First-principles data

Compound, Symmetry, Case, Functional, Remark, Result
the reaction Ir(acac)2* → Ir(CH3C(O)CC(CH3)O)(acac)* + H* on Ir(211), -, acac: acetylacetonate, RPBE//rev-vdW-DF2, -, energy barrier for the surface reaction from the adsorbed initial state 1.01 eV
hydroxylated monoclinic ZrO2(-111) with 4.5 bridging OH nm⁻², -, "reaction O-[C4H12NSi]* + MoO2Cl2 → O-MoOCl2(O[C4H12NSi])* at a full inhibitor layer of bis(dimethylamino)dimethylsilane (bound by SiMe2(NMe2)2 + H* → SiC4H12N* + C2H7N; 2.3 per nm²), 1.33 nm² supercell", optB88-vdW//r²SCAN+rVV10, not checked against measurements; the reference layer relaxed to a lower form; the top may be a constrained point on the way into the layer, apparent barrier (transition state vs. separated reactants) 1.53 eV
HfF4 (100) surface, -, "reaction Hf(CF3COO)2* + F* + CF3COOH(g) → Hf(CF3COO)3* + HF(g) at a top Hf atom (originally bonded to 6 F), 1.52 nm² surface cell", rev-vdW-DF2//r²SCAN+rVV10, not checked against measurements, ΔE_uptake of the ligand -0.30 eV
"columnar-ordered Sc-substituted wurtzite GaN (Sc on 50% of cation sites, filled columns parallel to the c axis)", -, "σ = 0, Ga24Sc24N48 supercell", DFT (LDA), not checked against measurements, "longitudinal bulk acoustic wave velocity along the c axis, open circuit 6.72 km s⁻¹"
aqueous cleavage of the Si-As bond of Si(OH)3-AsH2 (a cluster model of arsenic-doped silicon) by OH⁻, -, "1 M etchant, 3 more waters treated explicitly, associative channel", ωB97M-V/SMD//B3LYP-D4, this method missed its lab check, ΔE_elec of the product complex vs. separated reactants -150.6 kJ/mol
amorphous InGaZnO4 of low density (5.53 g/cm³), -, "O atom (bonded to 2 Ga and 1 Zn; 2.62 Å from the defect) at interstitial H (charge -1; as a hydroxyl; nearest metals Zn at 2.4 Å, Ga at 2.4 Å, Ga at 2.5 Å, Ga at 2.6 Å and In at 2.7 Å)", DFT (r2SCAN), "such values missed their lab check; a learned potential made the glass; metals trap two of the electrons, and in HSE06 such forms are almost never as stable as charge +1; includes a lasting rearrangement of the glass", oxygen-17 quadrupolar coupling C_Q 5.20 MHz; EFG tensor asymmetry 0.84
Ga DB backed by three N atoms near the interface of Si3N4 with the polar faces of Al0.25Ga0.75N, -, "site in Al0.25Ga0.75N, distance to interface 1 = 0.6 Å, Al0.25Ga0.75N(0001) metal face next to Si3N4", DFT (r2SCAN), one site in one model; shallow levels aren't counted; the defect moves or rebonds away from this site, energetically favoured charge state with EF at the top of the Al0.25Ga0.75N valence band 1 e; stable charge q at the Al0.25Ga0.75N conduction-band edge Fermi level position -1 e
Sc(cyclo[CCHCHCHCH])Cp adsorbed on Sc/Si-terminated ScSi(010) (axes c < a < b), -, -, optB88-vdW//rev-vdW-DF2, the same calculation in rev-vdW-DF2 missed its lab check; the program warned about an electronic state, "formation energy, ΔE_form, using solid Sc, CH4 gas and H2 gas as references 7.58 eV"
OH-terminated α-cristobalite SiO2(101) bearing 4.9 single Si–OH groups per square nanometer, -, "adsorbed product of the step O-H* + VOCl3 → O-VOCl2* + HCl, adsorbed at an areal density of 0.61/nm²", r²SCAN on r²SCAN+rVV10 geometries, the product may have lower forms, adsorbate-induced vacuum level shift relative to the adsorbate-free surface -0.04 eV
the reaction C2H6* → 2 CH3* on Ru(10-11), -, -, harmonic transition-state theory on RPBE//rev-vdW-DF2, "only an estimate, as no saddle converged", "log₁₀(k_−1/s⁻¹), reverse step, per site with θ = 1 for each reacting adsorbate, T = 300 °C -5.7; log10 of the reaction probability per gas-surface collision at 300 °C -20.2"
gaseous CoCl2(OMe2)⁻, -, "triplet, in loosely held pieces, anion of: dichloro(dimethyl ether)cobalt", ωB97X-D3(BJ), -, minimum Co-Cl distance 2.178 Å; R_Co–O 4.286 Å
gas-phase dissociation SiCl2(py) → SiCl(py) + Cl, -, py: pyridine, PBE0-D3(BJ)//ωB97X-D3(BJ), not checked against measurements, energy required to break the bond at T = 0 K 3.98 eV
bare GaN(10-10) surface, -, "ordered monolayer of the thiol C8H18S (R-SH → RS* + H*, R = octyl, H* on a surface anion), molecules packed at 2.43 per nm², 2 to a cell", rev-vdW-DF2, this kind of calculation missed its lab check; such changes were mostly too negative, "ΔΦ (vacuum level shift, no band bending) -0.74 eV"
isolated neutral N–Xe diatomic system, -, "lowest-lying state found, measured from the free-atom dissociation limit", scalar-relativistic ωB97M-V, not checked against measurements, interaction potential at an internuclear distance of 1.1 Å 46.84 eV; interaction potential at an internuclear distance of 1.2 Å 29.29 eV; interaction potential at an internuclear distance of 1.3 Å 18.33 eV; interaction potential at an internuclear distance of 1.4 Å 11.60 eV; interaction potential at an internuclear distance of 1.5 Å 7.500 eV; interaction potential at an internuclear distance of 1.6 Å 5.042 eV
*CH3CH2CH3 → *CH3CHCH3 + *H on the Ni/Si-terminated NiSi(111) facet, -, -, harmonic transition-state theory on rev-vdW-DF2, this method missed its lab check on barriers, "200 °C forward rate constant, log10(k/s⁻¹) 1.5; 300 °C forward rate constant, log10(k/s⁻¹) 3.3; 400 °C forward rate constant, log10(k/s⁻¹) 4.6; log₁₀(k_−1/s⁻¹), reverse step, per site with θ = 1 for each reacting adsorbate, T = 300 °C -3.6; log10 of the reaction probability per gas-surface collision at 300 °C -9.0"
C, Fd-3m, "W on C's site, charge +1, 1 unpaired electron, no free-carrier scattering, 1e20 defects/cm³", r²SCAN + T-matrix and Boltzmann transport, "this method missed its lab check on dopants that give free carriers; leaves out scattering by the defect's spin or reorientation; rough, as its electronic state depends on the k-points; the force constants are rough", average rate of phonon scattering by defects at 4 THz 1600 ns⁻¹; average rate of phonon scattering by defects at 6 THz 52 ns⁻¹; average rate of phonon scattering by defects at 8 THz 66 ns⁻¹; average rate of phonon scattering by defects at 12 THz 190 ns⁻¹; average rate of phonon scattering by defects at 16 THz 250 ns⁻¹; average rate of phonon scattering by defects at 24 THz 140 ns⁻¹